{"compound": "ordered LaAs0.5Sb0.5", "space_group": "P6_3/mmc", "system": "(11-20) facet, 11.0 Å slab", "method": "r2SCAN+rVV10", "electronic DOS in a window of about ±0.2 eV centered on the Fermi energy [states/eV per atom]": 0.176}
{"compound": "SnSi4C3Ge2", "space_group": "Imm2", "system": "2D form, 2L", "method": "LDA", "remark": "doubtful: differences from other cells or methods may come from unequal k-meshes, smearings or other settings", "electronic DOS in a window of about ±0.2 eV centered on the Fermi energy [states/eV per atom]": 0.170}
{"compound": "B19 PtV", "method": "r2SCAN+SOC", "electronic DOS in a window of about ±0.2 eV centered on the Fermi energy [states/eV per atom]": 0.960, "average electron speed at the Fermi level [10⁵ m/s]": 3.135}
{"compound": "InZr4GeN2", "space_group": "P-6m2", "system": "(11-20) facet, 8.1 Å slab", "method": "HSE06", "electronic DOS in a window of about ±0.2 eV centered on the Fermi energy [states/eV per atom]": 0.390}
{"compound": "PdCo", "system": "(0001)-oriented film, thickness ≈ 8 Å, indexed as {111} in the underlying cubic cell, Pt substituted for the outermost Pd", "method": "LDA", "electronic DOS in a window of about ±0.2 eV centered on the Fermi energy [states/eV per atom]": 1.077, "spin polarization near EF [%]": -55.81, "largest local spin magnetic moment μ_spin [Bohr magnetons]": 1.744}
{"compound": "Ni3CoFe2", "space_group": "P-3m1", "system": "(11-20) facet, 3.7 Å slab", "method": "PBEsol+SOC", "electronic DOS in a window of about ±0.2 eV centered on the Fermi energy [states/eV per atom]": 1.266, "largest local spin magnetic moment μ_spin [Bohr magnetons]": 2.890, "maximum absolute site-resolved orbital moment m_orb [Bohr magnetons]": 0.109}
{"compound": "Al3Pd2Sc3Si", "space_group": "P-62m", "method": "r²SCAN", "electronic DOS in a window of about ±0.2 eV centered on the Fermi energy [states/eV per atom]": 0.373}
{"compound": "AlZnCuPd", "space_group": "F-43m", "method": "HSE06", "electronic DOS in a window of about ±0.2 eV centered on the Fermi energy [states/eV per atom]": 0.225, "average electron speed at the Fermi level [10⁵ m/s]": 14.13}
{"compound": "PtCa2As2", "system": "(001)-oriented film, approximately 10 Å thick, indexed in the ordered unit cell, with P on the outermost As sites", "method": "LDA", "electronic DOS in a window of about ±0.2 eV centered on the Fermi energy [states/eV per atom]": 0.591}
{"compound": "ZnRu5Ta4", "space_group": "P4/mmm", "system": "(110) facet, 4.5 Å slab", "method": "HSE12", "remark": "doubtful", "electronic DOS in a window of about ±0.2 eV centered on the Fermi energy [states/eV per atom]": 0.464}
{"compound": "IrRhPd", "space_group": "P-3m1", "method": "GGA-PBEsol", "electronic DOS in a window of about ±0.2 eV centered on the Fermi energy [states/eV per atom]": 1.273, "isotropic shear modulus μ (Hill approximation) [GPa]": 134.9, "Hill Young's modulus EH [GPa]": 349.6, "elastic stiffness coefficient c11 [GPa]": 524.1, "elastic stiffness coefficient c12 [GPa]": 197.5, "elastic stiffness coefficient c13 [GPa]": 158.5}
{"compound": "ZnRu2V", "space_group": "Fm-3m", "method": "r2SCAN+SOC", "electronic DOS in a window of about ±0.2 eV centered on the Fermi energy [states/eV per atom]": 0.842, "average electron speed at the Fermi level [10⁵ m/s]": 3.370}